First-principles data

Within r2SCAN+rVV10 shifted to the HSE06 gap, SrAs (Pbca) is found to have a theoretical absorption edge offset above Eg of 0.22 eV, an optical absorption edge at 10 μm⁻¹ (direct transitions only) of 2.18 eV, a direct-transition absorption coefficient α(589 nm) of 7.4 per μm and a theoretical maximum power conversion efficiency of a 0.5 μm thick solar cell from direct absorption of 25.4 %.
Within r²SCAN, Ca2VO3 (Immm) is found to have a mean V spin moment together with the spin it induces in its surroundings of 2.87 μ_B.
orthorhombic PtCa2H4 (No. 59) was studied in r²SCAN, where its second-order elastic constant C11 equals 107 GPa, its second-order elastic constant C12 equals 16.9 GPa, its second-order elastic constant C13 equals 33.6 GPa, its second-order elastic constant C22 equals 102 GPa, its second-order elastic constant C23 equals 17.9 GPa and its second-order elastic constant C33 equals 99.2 GPa.
Within r²SCAN, Ta2CoP (P21/m) is found to have a Ta 5d contribution to N(EF) in states per eV per Ta atom of 0.46, a Co 3d contribution to N(EF) in states per eV per Co atom of 0.74 and a P 3p contribution to N(EF) in states per eV per P atom of 0.076.